Simulation summary

Task: estimate the r²SCAN+rVV10 result for Ba₂BiSnS₅ (Cmc2₁, #36).
Answer: E_form -1.39 eV/atom